Calculated properties

Mo on Au's site in Au (Fm-3m) was studied in RPBE, where its m_loc(Mo defect), sign relative to the total moment of the cell equals 2.21 μ_B.